Simulation summary

At the HSE12 level, TaNbMo$_{2}$(010) surface (Cmm2, no. 35) (4.6 Å film) shows a theoretical band gap of 0.00 eV. According to HISS, Y$_{3}$MnAl$_{3}$Ge$_{2}$(10$\bar{1}$0) surface (P$\bar{6}$2m, no. 189) (17.9 Å film) (remark: not the ground state) has a net magnetic moment of 0.39 μB/atom. According to r²SCAN-L, Sc substituting for Pd (4-fold site) in Pd2Si (P31m) (1 in 18) has a density of states within about 0.4 eV of the Fermi level of 0.258 states/eV per atom. According to r²SCAN+D3(BJ), a neutral O interstitial in TiSnS3Se (P3m1) (36-atom cell, from the pure elements) has a formation energy of -0.99 eV. At the DFT (r2SCAN) level, PdSn(11$\bar{2}$0) surface (P6$_{3}$/mmc, no. 194) (8.1 Å film) shows a work function of 4.45 eV. At the r²SCAN+D3(BJ) level, a neutral Sb-site vacancy (V$_{Sb}$) (site 4 of 4) in In$_{6}$AlSb$_{7}$ (I$\bar{4}$m2, no. 119) (28-atom cell, from the pure elements) (remark: doubtful: it includes the strain energy of another functional's geometry) shows a formation energy of 2.40 eV. According to DFT (LDA), La$_{2}$SnSe$_{5}$(100) surface (Pbam, no. 55) (4.0 Å film) has an electron affinity of 5.37 eV. At the DFT (r2SCAN) level, a neutral Zr-site vacancy (V$_{Zr}$) in ZrMnPt$_{2}$ (P4/mmm, no. 123) (32-atom cell) shows a mean outward shift of the defect site's first shell of neighbours of -0.068 Å and a largest shift of a host atom of 0.208 Å. At the DFT-PBEsol level, Nb substituting for Pt (site 1 of 2) in a sheet of HfTiPt2Se8 (1 in 4) shows an electron affinity of 4.95 eV. According to hybrid DFT (HSE06), BaIrNiCu(11$\bar{2}$0) surface (R3m, no. 160) (4.2 Å film) has a density of states within about 0.2 eV of the Fermi level of 0.285 states/eV per atom, a spin polarisation near the Fermi level of -5.74 % and a largest spin moment on one atom of 0.932 μB. At the MACE-MPA-0 (machine-learned potential) level, Fe$_{6}$GaAl (P4/mmm, no. 123) shows a shear modulus (Hill average) of 45.60 GPa, a Young's modulus (Hill average) of 124.3 GPa, an elastic constant C11 of 165.1 GPa, an elastic constant C12 of 150.8 GPa, an elastic constant C13 of 140.2 GPa and an elastic constant C33 of 170.2 GPa. At the DFT-PBEsol level, the (001) surface of NiVO4 (C2/m) (6.0 Å film) shows a surface energy of 0.50 J/m2. At the DFT-PBEsol level, PbGe$_{2}$Se$_{2}$Te (Cm, no. 8) shows a lattice constant a of 7.253 Å, a lattice constant b of 4.121 Å, a lattice constant c of 10.22 Å, a density of 6.934 g/cm³, a mean distance to the nearest neighbour of 2.750 Å and a mean distance from Pb to its 6 nearest neighbours of 3.116 Å. At the LAK level, a neutral Pb vacancy in PbHfO3 (R3m) (35-atom cell, from the pure elements) (remark: doubtful: it includes the strain energy of another functional's geometry) shows a formation energy of 5.47 eV. At the hybrid DFT (HSE06) level, the (001) surface of ZrTi3Nb3 (P21/m) (14.6 Å film) shows a theoretical band gap of 0.00 eV. According to DFT (r2SCAN), Mg3Y4Co2 (P2/m) has a formation energy of -0.10 eV/atom.